Simulation summary

Compound	Space group	Method	Volume [Å³/atom]
orthorhombic Mg2 Ni1 O2 S2	Cmmm	PET-OMat-S (machine-learned potential)	13.8
rhombohedral La3 Mn2 O14 Sb3	R3̄m	r²SCAN	13.3
MnPt5	Cmmm	PET-OMat-S (machine-learned potential)	15.3
Rb4Au2O	C2/m	r²SCAN	32.9
orthorhombic Ag2 Hg4 Pd3	Fmm2	GGA-PBEsol	17.6
orthorhombic As1 Ni5 Se2	Fmmm	r²SCAN+D3(BJ)	14.3
tetragonal Ni3 Pd1 Si4	I4mm	r²SCAN	12.1
orthorhombic ordered CsMg₀.₅Zn₀.₅AgS₂	C222	r²SCAN-L	26.9
monoclinic N1 Ni2 Ti6	C2/m	r²SCAN	14.0
Si7Ge	Cm	GFN1-xTB (tight binding)	22.3
monoclinic ordered TiSe₂.₅S₀.₅	Pm	r²SCAN+D3(BJ)	21.0
Ti5Cr	Cmmm	GGA-PBEsol	15.6